Calculated properties

Within hybrid DFT (HSE06), SrP2O6 (P-31m) (remark: doubtful) is found to have a hole conductivity effective mass (directional harmonic mean) of 6.135 mₑ.
Within WC, Cs2F5Zn (P4/mmm, tetragonal) is found to have a calculated energy band gap of 0.00 eV.
AlB3Sb4 (R3m, rhombohedral) was studied in DFT (r2SCAN), where its min. optical phonon freq. at Γ (imag. as negative) equals 52.01 1/cm.
Fe7MnN2 (I4/mmm, tetragonal) was studied in DFT (PBEsol) (remark: not the ground state; without LO-TO splitting), where its ω_max(Γ) equals 743 1/cm.
CdMgS4Zn2 (I-42m, tetragonal) was studied in PET-OMAD-S+D3(BJ) (machine-learned potential) (remark: without LO-TO splitting), where its ω_max(Γ) equals 390 1/cm.
Within SCAN+rVV10, Cs2P2Pt (Cmcm, orthorhombic) (remark: doubtful) is found to have a hole conductivity effective mass (directional harmonic mean) of 0.620 mₑ.
Within rev-vdW-DF2, CsRb2YI6 (R3) is found to have a volume per atom of 52.2 A^3/atom.
AlCuO6Sn2 (R3, rhombohedral) (under 8 GPa pressure) was studied in DFT (r2SCAN), where its density of states within about 0.2 eV of the Fermi energy equals 0.604 states/eV per atom.
Within DD-PBE0, NaTlS5 (Cm) is found to have a calculated energy band gap of 2.55 eV.
Within hybrid DFT (HSE06), BiCa2O6Sc (R3, rhombohedral) is found to have a calculated lowest direct band-gap energy E_dir of 3.958 eV.
Within DFT (PBEsol), HfPtAg (I4mm) is found to have a theoretical density of 15.37 g/cm3, a ⟨d_NN⟩ of 2.778 Å, a unit cell dimension a of 3.467 Å, a lattice constant c of 8.658 Å and an average nearest-neighbor distance at the 14-coordinate Hf site of 3.025 Å.
GaAl2N3 (I4/mmm) (at 5 GPa) was studied in PET-MAD-S 1.6 (machine-learned potential) (remark: without LO-TO splitting), where its ω_max(Γ) equals 730 1/cm.